Computed values

We ran PBEsol ΔSCF on r2SCAN+rVV10 geometries on a surface N atom (bonded to 2 H and Si, and to Hf of the adsorbate; donating an H bond to N; level with the adsorbate-free surface's top heavy atom; one of 2 alike) beside the adsorbed product of the step Hf-N-H* + TiCl4 → Hf-N-TiCl3* + HCl (earlier: HfCl4 binds at N-H and loses Cl as HCl, then NH3 replaces the grafted group's Cl with NH2, releasing HCl (three times)) on β-Si3N4 (0001) facet functionalized with NH2 at 6.0/nm² and NH at 6.0/nm² (coverage 0.67 per nm²) (remark: its lab check passed, but had no case like this; the product may have lower forms) and found that its binding energy E_b of the nitrogen 1s level with respect to the vacuum level of the surface without adsorbates (calibrated to one measured line) is 402.19 eV and its nitrogen 1s core-electron binding energy shift (ΔCEBE) from the same level in the substrate is 1.64 eV.